crystal, symmetry, functional, remark, mixing energy relative to GaAlSbBi and GaAlSbAs in the R3m structure [meV per atom]
Ga3Al3Sb3Bi2As, Cm, HSE06, doubtful: it includes the strain energy of another functional's geometry, -1.499